First-principles data

ReSSe (space group #160) | PBE+D3(BJ) | ΔHf -0.26 eV/atom
rutile SnO2, biaxially strained by +1.5% in the (110) plane | PET-MAD-S 1.6+D3(BJ) (machine-learned potential) | lowest optical phonon frequency at Γ (imaginary shown as negative) 127.1 cm-1
AlSc3N (space group #221), using the Sc3InN cell parameters | DFT-PBE | theoretical band gap Eg 0.00 eV
PbCo (space group #221), using the CoSn cell parameters | DFT-r2SCAN | D(E) averaged from about 0.2 eV below to about 0.2 eV above EF 0.374 states/eV per atom | Fermi velocity averaged over the Fermi surface 6.916 10⁵ m/s | spin polarization P close to the Fermi level 19.17 % | C11 270.7 GPa | C12 133.5 GPa | C44 -5.35 GPa